DFT results

Within Boltzmann equation in r2SCAN, MgAl2O4 spinel (Fd-3m) (temperature: 600) is found to have a Tr(κL)/3 (r2SCAN, T = 600 K) of 15.4 W/mK, a lowest directional κL at 600 K (r2SCAN, phonon BTE) of 15.42 W/mK, a ratio of κL in the most conductive direction to that in the least conductive at 600 K (Boltzmann transport, r²SCAN) of 1.00, a mean relative phonon linewidth at 600 K (BTE, r2SCAN) of 1.90 % and an off-diagonal share of the lattice thermal conductivity at 600 K from r2SCAN Boltzmann transport of 9.00 %.